Simulation summary

the P-6m2 MoP(10-11)/Fm-3m Cu(110) interface, lattice match 4 was studied in r2SCAN+rVV10, where its work of separation equals 3.10 J/m², its shortest distance across equals 2.27 Å and its contact potential equals -0.295 eV. Within r2SCAN+rVV10, the Fm-3m Au(100)/R-3m Ba2PCl(10-14) interface (remark: this method failed a lab check: work of separation) is found to have a work of separation of 1.37 J/m².